{"formula": "free pair of neutral chlorine and calcium atoms", "case": "lowest electronic state found, spin-unrestricted", "xc": "scalar-relativistic r²SCAN", "net number of unpaired spins (1.4 Å apart)": 1, "net number of unpaired spins (1.5 Å apart)": 1, "net number of unpaired spins (1.6 Å apart)": 1, "net number of unpaired spins (1.8 Å apart)": 1, "net number of unpaired spins (2 Å apart)": 1}
{"formula": "Pca2₁ ZrO2 with 6.25% Sc on cation sites, compensated by vacancies on 1.56% of O sites", "case": "(001) film at 0% biaxial strain, one quasi-random Zr30Sc2O63 cell", "xc": "HSE06 on r²SCAN+rVV10 geometries", "remark": "not checked against measurements", "computed band gap (counting any defect levels) [eV]": 4.9}
{"formula": "gaseous NOI", "case": "name: iodooxonitrogen", "xc": "ωB97M-V//ωB97X-D3(BJ)", "I 5p share of the orbital emptied by vertical ionization [%]": 96, "root-mean-square radius of the orbital emptied by vertical ionization [Å]": 1.5}
{"formula": "rutile TiO2 with 2 Ti replaced by Y and 1 oxygen vacancy in a supercell of 8 formula units", "case": "lowest arrangement found, (110) film at -2% biaxial strain, space group P1, the ideal rutile cell's axes a ≤ b", "xc": "r²SCAN+rVV10", "remark": "not checked against measurements; for one orientation of the dopants; undoped rutile TiO2 comes out much too soft; includes local shifts around the defects", "mean polar displacement of Ti along a [Å]": 0.090, "mean polar displacement of Ti along b [Å]": 0.090, "mean polar displacement of Ti along c [Å]": 0.002}